DFT results

[DFT (PBEsol)] SrRh3P2 in C2/m: enthalpy of formation = -0.91 eV/atom
[r²SCAN+rVV10] L12 InPt3 in Pm-3m: enthalpy of formation = -0.44 eV/atom
[r2SCAN meta-GGA] Al6FeSi2 in P-62m: enthalpy of formation = -0.02 eV/atom
[DFT (PBEsol)] Nb2Fe3Co in P63/mmc: enthalpy of formation = -0.19 eV/atom
[optB86b-vdW] PbSb4Te7 in P-3m1: enthalpy of formation = -0.16 eV/atom
[r2SCAN meta-GGA] Nb3TiN4 in Pm-3m: enthalpy of formation = -1.31 eV/atom
[DFT (PBEsol)] Rh2YGe2 in I4/mmm: enthalpy of formation = -0.94 eV/atom
[r²SCAN+U+rVV10] Cr2NiCuO8 in P-1: enthalpy of formation = -1.44 eV/atom
[r²SCANh] Rb2BiI5O15 in Aem2: enthalpy of formation = -0.69 eV/atom
[r2SCAN meta-GGA] RhNi7Ge8 in P-1: enthalpy of formation = -0.30 eV/atom
[HSE06 hybrid DFT] ilmenite-type manganese metastannate: enthalpy of formation = -1.78 eV/atom
[r2SCAN meta-GGA] Heusler AlZrCo2: enthalpy of formation = -0.51 eV/atom
[r²SCAN+rVV10] In4CdCu in P4/mcc: enthalpy of formation = 0.00 eV/atom
[r2SCAN meta-GGA] Ag4TeSe5 in I4/m: enthalpy of formation = -0.08 eV/atom
[r2SCAN meta-GGA] Sn8Ga15PtO32 in P1: enthalpy of formation = -1.72 eV/atom
[r2SCAN meta-GGA] Hg2Pd5Mg in I4/mmm: enthalpy of formation = -0.35 eV/atom